Within r²SCAN ΔSCF on r²SCAN+rVV10 geometries, a C atom (in C2H6AlO3; bonded to 3 H and Al) of the adsorbed product of the step O-AlMe2* + O3 → O-AlMe(CH2-OOOH)* (earlier: AlMe3 monomer binds at O-H and loses Me as CH4) on hydroxylated (0001) surface of α-Al<sub>2</sub>O<sub>3</sub> with a bridging OH density of 15.3 nm⁻² (coverage 0.73 per nm²) (remark: not checked against measurements; the product may have lower forms) is found to have a C 1s core-electron binding energy shift (ΔCEBE) relative to C attached to 3 H and Al in an isolated Al(CH3)3 molecule of -2.01 eV, an initial-state contribution to the C 1s core-level shift relative to C bonded to 3 H and Al in gas-phase AlMe3 of -1.13 eV and a final-state (screening) part of the C 1s shift (relative to C bonded to 3 H and Al in gaseous AlMe3) of -0.88 eV.